When the reaction O-[C5H15N2Si]* + HfCl4 → O-HfCl3* + [C5H15N2Si]Cl at a full inhibitor layer of tris(dimethylamino)(methyl)silane (bound by SiMe(NMe2)3 + H* → SiC5H15N2* + C2H7N; 1.4 per nm²), less one molecule per cell, on non-crystalline SiO$_{2}$ with 4.1 surface OH groups per square nanometer (in-plane cell area 1.45 nm², pressure of the gas 10 Pa) is calculated with transition-state theory on rev-vdW-DF2//r2SCAN+rVV10 (remark: not checked against measurements; one patch of a glass that a learned potential made; the slab has a lower form; with estimated vibrations), the log10 of the net rate per site in s⁻¹ at 150 °C, ignoring competing reactions is -8.3, the log10 of the net rate per site in s⁻¹ at 250 °C, ignoring competing reactions is -6.5 and the log10 of the net rate per site in s⁻¹ at 350 °C, ignoring competing reactions is -5.6. When the reaction MoCl5 → MoCl4* + Cl* at a full inhibitor layer of hexafluoroacetylacetone (enol) (bound by Hhfac → C5HO2F6* + ½ H2; 2.8 per nm²) on bare TiN(100) (1.78 nm² cell, gas at 10 Pa) is calculated with transition-state theory on rev-vdW-DF2//r2SCAN+rVV10 (remark: not checked against measurements; a product has no bond to the surface, and might desorb; an unconfirmed saddle; other bonds change too; the adsorbed precursor is ionized, so this holds only at about one per cell; the product can fall back, so it assumes a further step that takes 1 s; with estimated vibrations), the log10 of the net rate per site in s⁻¹ at 250 °C, ignoring competing reactions is -11.1, the log10 of the net rate per site in s⁻¹ at 400 °C, ignoring competing reactions is -10.5 and the log10 of the net rate per site in s⁻¹ at 550 °C, ignoring competing reactions is -11.3. We ran transition-state theory on rev-vdW-DF2//r2SCAN+rVV10 on the reaction Et2S → C4H9S* + H* (by C-H scission; Et2S = diethyl sulfide) on clean Ru(0001) surface (in-plane cell area 1.01 nm², pressure of the gas 10 Pa) (remark: this method missed its lab check on sticking probabilities; assumes that the H is carried off) and found that its log10 of the net rate per site in s⁻¹ at 150 °C, ignoring competing reactions is 4.4, its log10 of the net rate per site in s⁻¹ at 250 °C, ignoring competing reactions is 4.4, its log10 of the net rate per site in s⁻¹ at 350 °C, ignoring competing reactions is 4.3 and its log10 of the net rate per site in s⁻¹ at 450 °C, ignoring competing reactions is 4.3. We ran transition-state theory on optB88-vdW//r2SCAN+rVV10 on the reaction [C12H28NSi]* + HfCl4 → Cl* + [C12H28NSi]HfCl3* at a full inhibitor layer of (dimethylamino)dimethyl(octyl)silane (bound by SiMe2(nOct)(NMe2) → SiC12H28N* + ½ H2; 1.3 per nm²) on clean Cu(111) surface (in-plane cell area 1.48 nm², pressure of the gas 10 Pa) (remark: not checked against measurements; the product can fall back, so it assumes a further step that takes 1 s; with estimated vibrations) and found that its log10 of the net rate per site in s⁻¹ at 150 °C, ignoring competing reactions is -16.8, its log10 of the net rate per site in s⁻¹ at 250 °C, ignoring competing reactions is -15.9 and its log10 of the net rate per site in s⁻¹ at 350 °C, ignoring competing reactions is -15.3. When the reaction O-H* + HfCp(NMe2)3 → O-Hf(C5H5)(NMe2)2* + HNMe2 (HfCp(NMe2)3 = (cyclopentadienyl)tris(dimethylamido)hafnium) at a full inhibitor layer of butyltrihydroxysilane (bound by Si(nBu)(OH)3 + OH* → SiC4H11O3* + H2O; 4.2 per nm²) on non-crystalline HfO$_{2}$ with 6.7 surface OH groups per square nanometer (in-plane cell area 1.19 nm², pressure of the gas 10 Pa) is calculated with transition-state theory on optB88-vdW//r2SCAN+rVV10 (remark: not checked against measurements; from a constrained structure, not a true saddle; one patch of a glass that a learned potential made; the final products' energy is unknown; the reference layer relaxed to a lower form; with estimated vibrations), the log10 of the net rate per site in s⁻¹ at 150 °C, ignoring competing reactions is -81.7, the log10 of the net rate per site in s⁻¹ at 250 °C, ignoring competing reactions is -67.4 and the log10 of the net rate per site in s⁻¹ at 350 °C, ignoring competing reactions is -57.8. When the reaction RuCpEt(CO)2 → Ru(C5H5)Et(CO)* + CO* (RuCpEt(CO)2 = dicarbonyl(cyclopentadienyl)(ethyl)ruthenium) on clean W(110) surface (in-plane cell area 1.13 nm², pressure of the gas 10 Pa) is calculated with transition-state theory on r2SCAN+rVV10 (remark: this method missed its lab check on sticking probabilities; a higher saddle may lie on the way; an unconfirmed saddle; with estimated vibrations), the log10 of the net rate per site in s⁻¹ at 150 °C, ignoring competing reactions is 4.2, the log10 of the net rate per site in s⁻¹ at 250 °C, ignoring competing reactions is 4.2, the log10 of the net rate per site in s⁻¹ at 350 °C, ignoring competing reactions is 4.1 and the log10 of the net rate per site in s⁻¹ at 450 °C, ignoring competing reactions is 3.9. When the reaction O-[C6H15Si]* + MoO2Cl2 → O-MoOCl2(O[C6H15Si])* at a full inhibitor layer of butyl(dimethylamino)dimethylsilane (bound by SiMe2(nBu)(NMe2) + H* → SiC6H15* + C2H7N; 2.7 per nm²), less one molecule per cell, on amorphous Al2O3 with 7.2 OH per nm² (1.11 nm² cell, gas at 10 Pa) is calculated with transition-state theory on optB88-vdW//r2SCAN+rVV10 (remark: not checked against measurements; an unconfirmed saddle; one patch of a glass that a learned potential made; the product can fall back, so it assumes a further step that takes 1 s; the reference layer relaxed to a lower form; the slab has a lower form; with estimated vibrations), the log10 of the net rate per site in s⁻¹ at 250 °C, ignoring competing reactions is -3.7, the log10 of the net rate per site in s⁻¹ at 400 °C, ignoring competing reactions is -5.1 and the log10 of the net rate per site in s⁻¹ at 550 °C, ignoring competing reactions is -6.8. We ran transition-state theory on r2SCAN+rVV10 on the reaction Mo(C6H6)* + H2 → Mo(H2)* + C6H6 (with the co-reactant's H-H bond parted) on amorphous Si3N4 with 4.3 NH2 and 4.3 NH per nm², carrying the product of Mo(C6H6)2 → Mo(C6H6)* + C6H6 (in-plane cell area 1.16 nm², pressure of the gas 10 Pa) (remark: not checked against measurements; a higher saddle may lie on the way; a lower path may exist; a structure isn't fully relaxed; includes a rearrangement of the surface; its edge-sharing tetrahedra may be unusually reactive; its electronic state is in doubt; one patch of a glass that a learned potential made; the adsorbed molecule has a nearly broken bond; the adsorbed product is no minimum; the precursor's own reaction is doubtful; the products lie above the transition state; the saddle may be that of another motion; the slab has a lower form; with estimated vibrations) and found that its log10 of the net rate per site in s⁻¹ at 150 °C, ignoring competing reactions is -21.2, its log10 of the net rate per site in s⁻¹ at 250 °C, ignoring competing reactions is -16.6, its log10 of the net rate per site in s⁻¹ at 350 °C, ignoring competing reactions is -13.6 and its log10 of the net rate per site in s⁻¹ at 450 °C, ignoring competing reactions is -11.4.